DFT results

## Au6GaAl (I4/mmm)
HSE06 hybrid DFT results
calculated band gap: 0.0 eV

## Ba2CuHgO4 (P4/mmm)
HSE06 hybrid DFT results
calculated band gap: 1.6 eV

## LaScPd (P4/nmm)
r2SCAN meta-GGA results
calculated band gap: 0.0 eV

## In2TeO6 (P4_2/mnm)
r2SCAN meta-GGA results
calculated band gap: 1.4 eV

## K3PaGe2Te6 (C2/m)
HSE06 hybrid DFT results
calculated band gap: 1.8 eV

## KCeSeS (R3m)
r²SCAN+rVV10 results
calculated band gap: 0.9 eV

## LiCaGe2 (Pnma)
r2SCAN meta-GGA results
calculated band gap: 0.0 eV

## BaZrGe2O7 (C2)
HSE06 hybrid DFT results
calculated band gap: 5.6 eV

## K3Gd(C2O4)3·3H2O (P-1)
HSE06 hybrid DFT results
calculated band gap: 4.9 eV

## Cs5LiSb2 (P6_3/mmc)
r²SCAN+rVV10 results
calculated band gap: 0.6 eV

## Ba5Au2N2 (C2/m)
HSE06 hybrid DFT results
calculated band gap: 0.0 eV

## CsSnBO3 (P2_13)
HSE06 hybrid DFT results
calculated band gap: 4.4 eV

## RbK2ZnCl5 (I4/mcm)
r²SCAN+rVV10 results
calculated band gap: 4.9 eV

## Na6O(SO4)2 (Fm-3m)
HSE06 hybrid DFT results
calculated band gap: 4.7 eV

## ScSn5 (Cmmm)
r2SCAN meta-GGA results
calculated band gap: 0.0 eV

## Cs3GeSe3 (C2/c)
HSE06 hybrid DFT results
calculated band gap: 2.6 eV

## Rb2NaUF8 (I-4m2)
HSE06 hybrid DFT results
calculated band gap: 3.4 eV

## Cs2TlIrF6 (Fm-3m)
r2SCAN meta-GGA results
calculated band gap: 2.7 eV

## Mg2TaPt3Sb3 (Cc)
HSE06 hybrid DFT results
calculated band gap: 0.4 eV

## RbNaPdF6 (P312)
r2SCAN meta-GGA results
calculated band gap: 2.9 eV

## Ba2CrO3Cl (P4/nmm)
HSE06 hybrid DFT results
calculated band gap: 3.4 eV

## SrAgAlF6 (P-31c)
HSE06 hybrid DFT results
calculated band gap: 5.1 eV

## FeNi4Pt (C2/m)
HSE06 hybrid DFT results
calculated band gap: 0.0 eV

## PrTeCl (P4/nmm)
HSE06 hybrid DFT results
remark: 4f levels left out
calculated band gap: 1.0 eV